Calculated properties

- gas-phase dissociation Ni(MeCp)(OH) → Ni(MeCp) + OH: B2GP-PLYP-D3(BJ)//ωB97X-D3(BJ) (remark: not checked against measurements) bond dissociation energy D_0 3.58 eV
- gas-phase OsO homolysis to Os and O: CCSD(T)//ωB97X-D3(BJ) (remark: not checked against measurements; some of this molecule's thresholds have a large triples correction; a ground state's spin is unsure; lacks the spin-orbit correction) bond dissociation energy D_0 4.98 eV
- vapor-phase elimination of atomic H from C2H3 to give CH2C, parent molecule: vinyl radical: B2GP-PLYP-D3(BJ)//ωB97X-D3(BJ) (remark: not checked against measurements) bond dissociation energy D_0 3.38 eV
- gas-phase dissociation PH2(NEt2) → PH(NEt2) + H: ωB97M-V//ωB97X-D3(BJ) (remark: not checked against measurements) bond dissociation energy D_0 3.11 eV
- dissociation of gaseous AlCl2(NiPr2) into AlCl2 and NiPr2: PBE0-D3(BJ)//ωB97X-D3(BJ) (remark: not checked against measurements) bond dissociation energy D_0 3.73 eV
- dissociation of gaseous GaF2(OH) into GaF2 and OH: PBE0-D3(BJ)//ωB97X-D3(BJ) (remark: not checked against measurements) bond dissociation energy D_0 4.06 eV
- dissociation of gaseous CoBr(CO) into CoBr and CO: r2SCAN-D4//ωB97X-D3(BJ) (remark: not checked against measurements) bond dissociation energy D_0 2.27 eV
- the gas-phase dissociation InCl2(AsH3) → InCl(AsH3) + Cl: ωB97M-V//ωB97X-D3(BJ) (remark: not checked against measurements) bond dissociation energy D_0 2.08 eV